DFT results

With r²SCAN+U+rVV10, we obtain for MoMnTeO6 in P21212, orthorhombic a largest atomic moment of 4.20 μB, a magnetisation of 0.00 T and a lead of parallel spins over the best other order of -10 meV per magnetic atom. Calculations on a neutral V_{Ag} center in AgCu3In4Te8 (silver copper indium telluride) in P1, triclinic with r²SCAN+rVV10 yield a change of the net moment by a vacancy of 0.00 μB.